{"formula": "SrMg2PAs", "sg": "P4mm", "xc": "WC", "directionally averaged hole effective mass (harmonic mean) [m0]": 0.598}
{"formula": "Mg2CdZnO4", "sg": "C2/m", "xc": "PBEsol", "remark": "doubtful", "directionally averaged hole effective mass (harmonic mean) [m0]": 1.046}
{"formula": "CdSc2O4", "sg": "R3m", "xc": "PBEsol", "remark": "doubtful", "directionally averaged hole effective mass (harmonic mean) [m0]": 1.125}
{"formula": "Na2H3CO4F", "sg": "P21/m", "case": "-2% (010) biaxial strain", "xc": "PBEsol", "remark": "doubtful", "directionally averaged hole effective mass (harmonic mean) [m0]": 4.871}
{"formula": "Mg3F2Br4", "sg": "I4/mmm", "case": "+2.4% biaxial strain in the (001) plane, other dimensions held", "xc": "PBEsol", "directionally averaged hole effective mass (harmonic mean) [m0]": 1.389, "strain energy per atom [meV per atom]": 5.081, "half-trace of the in-plane stress tensor (compression negative) [GPa]": 1.347}
{"formula": "Hf2GeSiO8", "sg": "I-4m2", "xc": "r2SCAN", "directionally averaged hole effective mass (harmonic mean) [m0]": 2.618}
{"formula": "MoSe2", "case": "sheet, in-plane uniaxial ε = -1.2%, ⊥ shortest lattice translation", "xc": "PW91", "directionally averaged hole effective mass (harmonic mean) [m0]": 0.641}
{"formula": "AgLi3H8N4", "sg": "I-4", "case": "-1.5% (001) biaxial strain", "xc": "AM05", "directionally averaged hole effective mass (harmonic mean) [m0]": 2.485, "strain energy per atom [meV per atom]": 0.555, "half-trace of the in-plane stress tensor (compression negative) [GPa]": -0.735}